DFT results

[r2SCAN meta-GGA] TaZrSi4 (#3) (remark: doubtful: a label or description may not fit the structure that was computed): mean radius of the first coordination shell around the tantalum site = 2.866 angstrom